DFT results

HfGe3O8 [No. 9] was studied in PET-MAD-S 1.6+D3(BJ) (machine-learned potential), where its energy relative to the P2 order equals 6.897 meV/atom.
In2AlGaP2As2 [No. 46] was studied in PET-OMat-S (machine-learned potential), where its energy relative to the P2 order equals 5.731 meV/atom.